| formula | space group | theory | result | experiment |
|---|---|---|---|---|
| trigonal CaTaSbO6 | P-31c | r2SCAN shifted to the HSE06 gap | refractive index at long wavelengths 1.91; electronic permittivity 3.64; refractive index at 589 nm 1.94; birefringence at long wavelengths 0.122; birefringence at 589 nm 0.132; Abbe number 37 | - |
| orthorhombic CaYbBr4 | Cmmm | r2SCAN+rVV10 shifted to the HSE06 gap | refractive index at long wavelengths 1.75; electronic permittivity 3.06; refractive index at 589 nm 1.79; birefringence at long wavelengths 0.036; birefringence at 589 nm 0.044; Abbe number 25 | - |
| rhombohedral Ba3HoInS6 | R-3c | r2SCAN+rVV10 shifted to the HSE06 gap | refractive index at long wavelengths 2.33; electronic permittivity 5.41; refractive index at 589 nm 2.44; birefringence at long wavelengths 0.083; birefringence at 589 nm 0.109; Abbe number 16 | - |
| cubic Ag3CrO4F | P-43m | r2SCAN shifted to the HSE06 gap | refractive index at long wavelengths 2.33; electronic permittivity 5.42; refractive index at 589 nm 2.56; onset of direct absorption at 1 per μm 2.97 eV; calculated onset above band gap 0.50 eV; onset of direct absorption at 10 per μm 3.01 eV | - |
| triclinic Ca2CrF8 | P-1 | r2SCAN+U shifted to the HSE06 gap | refractive index at long wavelengths 1.56; electronic permittivity 2.44; refractive index at 589 nm 1.59; birefringence at long wavelengths 0.121; birefringence at 589 nm 0.145; Abbe number 26 | - |
| monoclinic KCeSiSe4 | P2_1 | r2SCAN+rVV10 shifted to the HSE06 gap | refractive index at long wavelengths 2.15; electronic permittivity 4.61; refractive index at 589 nm 2.21; birefringence at long wavelengths 0.085; birefringence at 589 nm 0.102; Abbe number 23 | - |
| delafossite AgInO2 | - | r2SCAN shifted to the HSE06 gap | refractive index at long wavelengths 2.15; electronic permittivity 4.61; refractive index at 589 nm 2.23; birefringence at long wavelengths 0.076; birefringence at 589 nm 0.100; onset of direct absorption at 1 per μm 3.52 eV | - |
| triclinic CaBi15Ti12O48 | P1 | r2SCAN shifted to the HSE06 gap | refractive index at long wavelengths 2.50; electronic permittivity 6.24; refractive index at 589 nm 2.60; birefringence at long wavelengths 0.104; birefringence at 589 nm 0.093; onset of direct absorption at 1 per μm 1.02 eV | - |
| monoclinic Pb2FeO2BrCl | Cm | r2SCAN+U+rVV10 shifted to the HSE06 gap | refractive index at long wavelengths 2.23; electronic permittivity 4.97; refractive index at 589 nm 2.32; birefringence at long wavelengths 0.088; birefringence at 589 nm 0.106; Abbe number 17 | - |
| monoclinic BaTeSe2 | P2/m | r2SCAN+rVV10 shifted to the HSE06 gap | refractive index at long wavelengths 3.47; electronic permittivity 12.0; refractive index at 589 nm 4.09; birefringence at long wavelengths 1.645; birefringence at 589 nm 2.491; onset of direct absorption at 1 per μm 1.28 eV | - |
| cubic K6PbI8 | Fm-3m | r2SCAN+rVV10 shifted to the HSE06 gap | refractive index at long wavelengths 1.83; electronic permittivity 3.36; refractive index at 589 nm 1.90; Abbe number 18; onset of direct absorption at 1 per μm 4.33 eV; calculated onset above band gap 0.10 eV | - |
| K2Cu5(OH)4Cl8·2H2O | Pc | r2SCAN shifted to the HSE06 gap | refractive index at long wavelengths 1.75; electronic permittivity 3.07; refractive index at 589 nm 1.80; birefringence at long wavelengths 0.105; birefringence at 589 nm 0.127; Abbe number 16 | - |
| triclinic AuSbS2 | P-1 | r2SCAN+rVV10 shifted to the HSE06 gap | refractive index at long wavelengths 2.96; electronic permittivity 8.79; refractive index at 589 nm 3.39; birefringence at long wavelengths 0.585; birefringence at 589 nm 0.896; onset of direct absorption at 1 per μm 1.92 eV | - |
| rhombohedral Cs3Y3HfS8 | R-3m | r2SCAN+rVV10 shifted to the HSE06 gap | refractive index at long wavelengths 2.18; electronic permittivity 4.77; refractive index at 589 nm 2.30; birefringence at long wavelengths 0.092; birefringence at 589 nm 0.122; Abbe number 13 | - |
| orthorhombic CoInGaO4 | Imma | r2SCAN+U shifted to the HSE06 gap | refractive index at long wavelengths 1.98; electronic permittivity 3.92; refractive index at 589 nm 2.03; birefringence at long wavelengths 0.026; birefringence at 589 nm 0.028; onset of direct absorption at 1 per μm 3.66 eV | - |
| trigonal SrAlOsO6 | P312 | r2SCAN shifted to the HSE06 gap | refractive index at long wavelengths 2.32; electronic permittivity 5.40; refractive index at 589 nm 2.29; birefringence at long wavelengths 0.188; birefringence at 589 nm 0.458; onset of direct absorption at 1 per μm 1.59 eV | - |
| monoclinic CaMg4S5 | C2/m | r2SCAN shifted to the HSE06 gap | refractive index at long wavelengths 2.22; electronic permittivity 4.92; refractive index at 589 nm 2.29; birefringence at long wavelengths 0.005; birefringence at 589 nm 0.005; Abbe number 24 | - |
| triclinic C15H14BrMnN2O3S | P-1 | r2SCAN+rVV10 shifted to the HSE06 gap | refractive index at long wavelengths 1.86; electronic permittivity 3.45; refractive index at 589 nm 1.92; birefringence at long wavelengths 0.109; birefringence at 589 nm 0.112; Abbe number 20 | - |
| orthorhombic VO2F | Pnma | r2SCAN+rVV10 shifted to the HSE06 gap | refractive index at long wavelengths 2.09; electronic permittivity 4.37; refractive index at 589 nm 2.16; birefringence at long wavelengths 0.253; birefringence at 589 nm 0.273; Abbe number 22 | - |
| triclinic C18H26N6O10 | P-1 | r2SCAN+rVV10 shifted to the HSE06 gap | refractive index at long wavelengths 1.68; electronic permittivity 2.83; refractive index at 589 nm 1.71; birefringence at long wavelengths 0.265; birefringence at 589 nm 0.292; Abbe number 36 | - |
| Cu2NiPS4 | I-4 | r2SCAN shifted to the HSE06 gap | refractive index at long wavelengths 3.11; electronic permittivity 9.70; refractive index at 589 nm 3.41; birefringence at long wavelengths 0.142; birefringence at 589 nm 0.456; onset of direct absorption at 1 per μm 1.74 eV | - |
| CaLaFeVO6 | Pc | r2SCAN+U shifted to the HSE06 gap | refractive index at long wavelengths 2.26; electronic permittivity 5.11; refractive index at 589 nm 2.38; birefringence at long wavelengths 0.055; birefringence at 589 nm 0.048; onset of direct absorption at 1 per μm 2.54 eV | - |
| monoclinic CsAuSe2S | C2/c | r2SCAN+rVV10 shifted to the HSE06 gap | refractive index at long wavelengths 2.49; electronic permittivity 6.22; refractive index at 589 nm 2.81; birefringence at long wavelengths 0.280; birefringence at 589 nm 0.377; onset of direct absorption at 1 per μm 2.35 eV | - |
| monoclinic Na3CrRh2Se6 | C2/m | r2SCAN shifted to the HSE06 gap | refractive index at long wavelengths 3.09; electronic permittivity 9.56; refractive index at 589 nm 4.37; birefringence at long wavelengths 0.518; birefringence at 589 nm 1.163; onset of direct absorption at 1 per μm 1.94 eV | - |
| Cs4InSbBr12 | P4/mmm | r2SCAN+rVV10 shifted to the HSE06 gap | refractive index at long wavelengths 2.04; electronic permittivity 4.16; refractive index at 589 nm 1.67; birefringence at long wavelengths 0.036; birefringence at 589 nm 0.002; onset of direct absorption at 1 per μm 1.31 eV | - |
| rhombohedral RbBiCu2Cl6 | R-3 | r2SCAN shifted to the HSE06 gap with spin–orbit coupling | refractive index at long wavelengths 1.92; electronic permittivity 3.68; refractive index at 589 nm 2.08; birefringence at long wavelengths 0.188; birefringence at 589 nm 0.290; onset of direct absorption at 1 per μm 2.70 eV | - |
| monoclinic SnTeS4 | P2/m | r2SCAN+rVV10 shifted to the HSE06 gap | refractive index at long wavelengths 3.37; electronic permittivity 11.4; refractive index at 589 nm 4.17; birefringence at long wavelengths 0.428; birefringence at 589 nm 1.204; onset of direct absorption at 1 per μm 1.68 eV | - |
| monoclinic Ca2TaWO6 | P2_1/c | r2SCAN+U shifted to the HSE06 gap | refractive index at long wavelengths 2.33; electronic permittivity 5.41; refractive index at 589 nm 2.75; birefringence at long wavelengths 0.065; birefringence at 589 nm 0.176; onset of direct absorption at 1 per μm 2.07 eV | - |
| PuSn2F8 | C2/m | r2SCAN+rVV10 shifted to the HSE06 gap | refractive index at long wavelengths 1.82; electronic permittivity 3.30; refractive index at 589 nm 2.01; birefringence at long wavelengths 0.100; birefringence at 589 nm 0.215; onset of direct absorption at 1 per μm 2.15 eV | - |
| tetragonal AgTaF6 | P4_2/mcm | r2SCAN shifted to the HSE06 gap | refractive index at long wavelengths 1.57; electronic permittivity 2.48; refractive index at 589 nm 1.59; birefringence at long wavelengths 0.007; birefringence at 589 nm 0.007; Abbe number 55 | - |
| tetragonal La2Mo3O12 | P-42_1m | r2SCAN shifted to the HSE06 gap | refractive index at long wavelengths 1.87; electronic permittivity 3.49; refractive index at 589 nm 1.91; birefringence at long wavelengths 0.027; birefringence at 589 nm 0.030; Abbe number 29 | - |
| tetragonal MgO | P4_2/mnm | r2SCAN shifted to the HSE06 gap | refractive index at long wavelengths 1.62; electronic permittivity 2.61; refractive index at 589 nm 1.64; birefringence at long wavelengths 0.010; birefringence at 589 nm 0.012; Abbe number 43 | MgO (Fm-3m): electronic permittivity 2.95 (square of refractive index); MgO (fcc, Fm-3m): refractive index 1.736 (at 589 nm) |